[r²SCAN] ordered In0.5Ga0.5Ta2Te2 (P2/m): mean atomic volume = 28.0 Å³ per atom
[HSE] BiAlB2O6 (R-3) (remark: with spin-orbit coupling): E_compound − E_competing phases = 32 meV per atom
[r2SCAN+D4] ScBr2 (P63/mmc): mean atomic volume = 26.4 Å³ per atom
[r²SCAN] AlTi6C4 (Cmcm): mean atomic volume = 12.1 Å³ per atom